{"formula": "moganite (silicon(IV) oxide)", "xc": "r2SCAN shifted to the HSE06 gap", "long-wavelength refractive index": 1.52, "ion-clamped dielectric constant": 2.32, "n(589 nm)": 1.53, "long-wavelength birefringence": 0.004, "birefringence (λ = 589 nm)": 0.004, "Abbe coefficient": 93, "expt.": "SiO2 (amorphous): electronic permittivity 2.098 (extrapolated from visible refractive index, refractive index dispersion); SiO2 (quartz, P3121): refractive index 1.542 (single crystal, at 589.3 nm, birefringent), size of the birefringence 0.009 (amethyst quartz)"}